DFT results

When orthorhombic Mo5B6 (molybdenum boride) in Cmmm, #65 (-3% (001) biaxial strain) is calculated with r²SCAN, the computed band gap is 0.00 eV.
When CuAu-I AlGaAs2 (+3% equibiaxial strain in (110), other strain components zero) is calculated with GGA-PBE, the computed band gap is 0.37 eV.
We ran HSE on WMoSe6 in P4/mmm and found that its computed band gap is 0.00 eV.
When a freestanding sheet of gallium monoselenide (GaSe) is calculated with vdW-DF2, the computed band gap is 1.13 eV.
We ran LAK on orthorhombic ZrVTa2Si2 (zirconium vanadium tantalum silicide) in Amm2, #38 (under 6 GPa) and found that its computed band gap is 0.00 eV.
We ran PBE0@PBE on monoclinic Sn3Ge2SiN8 in Pm, #6 (+1% (001) biaxial strain) and found that its computed band gap is 2.98 eV.
When hexagonal WMoTe4 (tungsten molybdenum telluride) in P-6m2, #187 (+2% (0001) biaxial strain) is calculated with LDA, the computed band gap is 0.60 eV.
We ran GGA-PBE on orthorhombic Hf2CoNi2Si4 (hafnium cobalt nickel silicide) in Imm2, #44 (under 3 GPa) and found that its computed band gap is 0.00 eV.
We ran GGA-PBE on Ta2MoC3 in I4/mmm (-2% uniaxial strain along [100]) and found that its computed band gap is 0.00 eV.
We ran GGA-PBE on HfZr5N6 in P2/m and found that its computed band gap is 0.00 eV.
When rhombohedral SiGe in R-3m, #166 (+0.75% (0001) biaxial strain) is calculated with LAK, the computed band gap is 1.00 eV. Experimentally, Si0.5Ge0.5 (alloy, amorphous) has an optical gap of 1.45 eV (film, hydrogenated a-Si,Ge:H, about 50 at.% Ge, glow discharge, Tauc plot).
We ran GGA-PBE on AuIn3 in P63/mmc and found that its computed band gap is 0.00 eV.
When orthorhombic Al4P3Sb in Amm2, #38 is calculated with B3LYP, the computed band gap is 1.73 eV.
We ran GGA-PBE on YAlO3 in R32 and found that its computed band gap is 4.27 eV.
When marcasite-type iron diselenide ([010] axis strained uniaxially by -1.2%) is calculated with GW (G₀W₀@PBE) (remark: doubtful), the computed band gap is 0.62 eV. Experimentally, unstrained FeSe2 (Pnnm) has a band gap of 0.9 eV.
When tetragonal Ca2RhVO6 (calcium rhodium vanadium oxide) in P4/mmm, #123 is calculated with GGA-PBEsol, the computed band gap is 0.00 eV.